DFT results

C₁₅H₁₅N₃O₂ (space group P1̄, #2), at 3 GPa / vdW-DF-C09 / average electron effective mass 2.10 m_0
Li3CuF6 (space group R3) / DFT-PBEsol (remark: doubtful) / average electron effective mass 5.33 m_0
AgAlGeS₄ (space group I4̄, #82), +2% uniaxial strain along [001] / DFT (LDA) (remark: doubtful) / average electron effective mass 0.33 m_0
BiO₂ (space group C2/c, #15), +3% biaxial strain in the (001) plane, other dimensions held / DFT-PBEsol / average electron effective mass 0.70 m_0
HfPtSSe₃ (space group Cm, #8) / LMBJ / average electron effective mass 0.54 m_0
NaCl-type BaO, +3% shear strain between [001] and [110] / sX-LDA (remark: doubtful) / average electron effective mass 0.48 m_0; vs experiment: unstrained BaO (phase not stated): electron mass = 0.86 m_e (500 to 700 K, polaron, Hall mobility)
InBiSe₂ (space group R3m, #160), +1.5% uniaxial strain along [1-100] / TASK / average electron effective mass 0.28 m_0
C₇H₉NO₂S (space group P1, #1), at 2 GPa / r2SCAN+D3(BJ) (remark: doubtful: the cell isn't fully relaxed) / average electron effective mass 1.83 m_0